First-principles data

Ca2N2S (C2/c) (under 4 GPa) was studied in r2SCAN, where its d_max from N to its first coordination shell equals 1.239 angstrom and its volume change equals -5.841 %.

Within HSE06+D3, C9H9NO2 (P-1) is found to have a d_max from N to its first coordination shell of 1.024 angstrom.

Within HSE06, SbNO (I212121) (-3% uniaxial strain along [001]) is found to have a d_max from N to its first coordination shell of 1.917 angstrom and a mean lateral strain ε_lat of 1.077 %.

Within HSE06, ZnN6 (C2) (-1% biaxial strain in the (001) plane) is found to have a d_max from N to its first coordination shell of 1.220 angstrom and a (001) out-of-plane strain of 0.625 %.